Calculated properties

Compound  Space group  Method  Remark  γ_surf [J m⁻²]
(102) B8 Hf3 Mg1 surface  Pmmm  r2SCAN  -  2.91
(201) Os1 Pt1 Sb2 Zr2 surface  P-4m2  PBEsol  may be polar  1.80